When a Hf_{Nb} center (site 2 of 2) in bismuth niobate (P-1) (1 in every 4 substituted) is calculated with r2SCAN meta-GGA (remark: doubtful), the ΔE_sub is -0.04 eV. We ran r²SCAN-L on a Te_{Sb} center (site 3 of 3) in ordered AlAs0.625Sb0.375 (P1) (1 in every 6 substituted) (remark: doubtful: it includes the strain energy of another functional's geometry) and found that its ΔE_sub is 0.59 eV. We ran HSE06 hybrid DFT on an In_{Hg} center (site 3 of 4) in Hg4Zn3Se2Te5 (Cm) (1 in every 12 substituted) (remark: doubtful: it includes the strain energy of another functional's geometry) and found that its ΔE_sub is 0.01 eV. When a Si_{Al} center (site 4 of 6) in Al6P3AsSb2 (P3m1) (1 in every 18 substituted) is calculated with PET-OMat-S (machine-learned potential), the ΔE_sub is 0.76 eV. When Cd substituting for Al (site 2 of 2) in D022 NbAl3 (I4/mmm) (1 in 27) is calculated with rMS-RPBEl (remark: doubtful: it includes the strain energy of another functional's geometry), the ΔE_sub is 1.05 eV. We ran MACE-MPA-0 (machine-learned potential) on a Hg_{Al} center (6-fold site) in Nb6Al7 (R-3m) (1 in every 28 substituted) and found that its ΔE_sub is 0.91 eV. We ran MACE-MPA-0 (machine-learned potential) on an In_{Sn} center in ordered Mg0.5Cd1.5SnO4 (Imm2) (1 in every 4 substituted) and found that its ΔE_sub is 1.11 eV. We ran DFT (PBEsol) on a Mg_{Pd} center (next to 7 Pd and 5 Ti) in Ti2Pd3 (C2/m) (1 in every 18 substituted) and found that its ΔE_sub is 1.00 eV.